Calculated properties

We ran HSE06 on Zn at the Si position (Zn_Si) in 4H-CSi (charge-state-specific ground-state geometry) (remark: not checked against measurements) and found that its relaxation volume (charge -1, Fermi level at the valence band top) is 5.5 Å³, its relaxation volume (charge -1, Fermi level at the conduction band bottom) is 5.1 Å³, its slope of the formation energy with tensile biaxial strain in the (001) plane (charge -1, Fermi level at the valence band top) is -86 meV/%, its slope of the formation energy with tensile strain under uniaxial stress along [100] (charge -1, Fermi level at the valence band top, minimum over orientations) is -70 meV/% and its slope of the formation energy with tensile strain under uniaxial stress along [100] (charge -1, Fermi level at the valence band top, maximum over orientations) is -16 meV/%.

We ran scalar-relativistic ωB97M-V on the chlorine–technetium neutral-atom pair in isolation (lowest-energy state found, with respect to the isolated atoms) (remark: not checked against measurements) and found that its interaction energy (0.6 Å apart) is 768.4 eV, its interaction energy (0.7 Å apart) is 468.9 eV, its interaction energy (0.8 Å apart) is 291.7 eV, its interaction energy (0.9 Å apart) is 178.4 eV, its interaction energy (1 Å apart) is 109.7 eV and its interaction energy (1.1 Å apart) is 69.18 eV.

When a Si dangling bond (backed by three Si, a model of the Pb1 centre) with added F near the interface of SiO2:N on Si(001) (z = 0.6 Å into Si, with z = 0 at interface 2) is calculated with HSE06 (remark: one site in one model; the site was built around H, so may be tight; a lower structure may be missing; not checked against measurements), the passivation reaction energy (negative if exothermic) exchanging atoms with F2 molecules (Fermi level at mid-gap of Si) is -4.91 eV and the passivation reaction energy (negative if exothermic) from HF, releasing 1/2 H2 (Fermi level at mid-gap of Si) is -2.00 eV.

We ran r²SCAN on a freestanding 0.52-nm-thick (100)-oriented thin film of tetragonal AsTa (I41md, no. 109) (3 monolayers, 300 K, transport along [010]) (remark: not checked against measurements) and found that its ballistic conductance per width (Fermi level shifted by -0.2 eV) is 3.61 G₀/nm, its ballistic conductance per width (Fermi level shifted by -0.1 eV) is 3.39 G₀/nm, its ballistic conductance per width (Fermi level shifted by +0.1 eV) is 2.89 G₀/nm and its ballistic conductance per width (Fermi level shifted by +0.2 eV) is 2.18 G₀/nm.

When an O atom (bonded to 4 In; 2.83 Å from the defect) at an O vacancy holding two H (charge 0; as two H on metals; the missing O was bonded to 3 In; nearest metals In at 1.9 Å, In at 2.1 Å, In at 2.1 Å, In at 3.7 Å and In at 3.7 Å) in amorphous indium gallium oxide with an atomic In:Ga ratio of 3:1 is calculated with HSE06 on r²SCAN geometries (remark: such values missed their lab check; a learned potential made the glass), the quadrupole coupling C_Q of ¹⁷O is 3.85 MHz.

When an Mg atom dissolved interstitially in amorphous AlN (charge q = +2, EF − E_VBM = Eg/2, mean of the per-cell minimum-energy sites) is calculated with DD-PBE0 on r²SCAN geometries (remark: not checked against measurements; a learned potential made the glass; the glass settled further in some cells), the solution energy (against a free Mg atom) is -1.83 eV.

We ran CCSD(T)//ωB97X-D3(BJ) on dissociative ionization of gaseous IrF3(OH) by electron impact to give IrF3 + OH⁺ + 2 e⁻ (remark: not checked against measurements) and found that its thermochemical threshold energy at 0 K is 16.14 eV.

We ran HSE06 on r²SCAN geometries on an O atom (bonded to 1 In, 1 Ga and 2 Zn; 3.91 Å from the defect) at interstitial H (charge -1; as a hydroxyl; nearest metals Ga at 2.4 Å, Ga at 2.5 Å, Zn at 2.8 Å, Ga at 2.9 Å and Ga at 3.1 Å) in a-InGaZnO4 (remark: such values missed their lab check; a learned potential made the glass; metals trap two of the electrons, and in HSE06 such forms are almost never as stable as charge +1) and found that its quadrupole coupling C_Q of ¹⁷O is 3.87 MHz.

We ran RPBE on an isolated Mo adatom on Co(0001) covered with 0.25 ML of S (remark: the same calculation in r2SCAN+rVV10 missed its lab check on metal adatoms; the added element's arrangement is assumed) and found that its adsorption energy from the free atom (negative if bound) is -4.615 eV.

We ran r²SCAN+rVV10//rev-vdW-DF2 on the decomposition of surface-bound Al(C2H5)Cl to surface-bound AlCl and C2H5 on aluminum-terminated Al3Ti(110) (remark: the same calculation in rev-vdW-DF2 missed its lab check; the top lies below the separated reactants or products) and found that its activation barrier from the adsorbed reactant is 0.40 eV.

We ran harmonic transition-state theory on r²SCAN+rVV10//rev-vdW-DF2 on the reaction CHC* → C2* + H* on Ru(0001) precovered with 5.9 N per nm² (1.02 nm² cell) (remark: the same calculation in rev-vdW-DF2 missed its lab check on clean surfaces' barriers; the layer rearranges into a higher form than its reference, and a lower one may exist) and found that its log10 of the forward rate constant in s⁻¹ (200 °C) is -4.4, its log10 of the forward rate constant in s⁻¹ (300 °C) is -1.2, its log10 of the forward rate constant in s⁻¹ (400 °C) is 1.0 and its log10 of the backward rate constant in s⁻¹ (300 °C, per site at unit coverages) is 3.6.

When an interstitial H atom (H_i) in α-O2Te is calculated with HSE06 (remark: not checked against measurements), the highest stable charge is 1 e and the lowest stable charge is -1 e.